Q: What does PBE0-D3(BJ)//ωB97X-D3(BJ) give for the exchange reaction Co(CH2CHCH2)(CO)3(g) + Si2H6(g) → CoH(CO)3(g) + CH2CHCH2SiH2SiH3(g) (remark: not checked against measurements)?
A: The reaction enthalpy ΔH_r (298 K) is 66.7 kJ/mol.

Task: estimate the CCSD(T)//PBE0-D3(BJ) result for the gas-phase reaction CH2NCCH → CH2N + CHC (remark: not checked against measurements).
Answer: heat of reaction, ΔH, at 298 K 437.7 kJ/mol